First-principles data

Si0.5Ge0.5(100)-(2×1), with one H on each dimer atom, then modified (H replaced by Cl: 0.8 per nm²), recoil ejection of SiCl from the surface, kick along the outward normal to the group SiCl as a whole, which has 3 Si-Ge bonds to the surface and whose Si lies 1.94 Å below the highest atom, 1.22 nm² cell at 0 K, one trajectory after a recoil of 8.045 eV by r²SCAN molecular dynamics -> outward z-displacement of SiCl at time 10.32 fs 0.50 Å, outward z-displacement of SiCl at time 23.74 fs 1.07 Å, outward z-displacement of SiCl at time 36.56 fs 1.52 Å, outward z-displacement of SiCl at time 54.16 fs 2.03 Å, outward z-displacement of SiCl at time 73.96 fs 2.52 Å, outward z-displacement of SiCl at time 98.16 fs 3.01 Å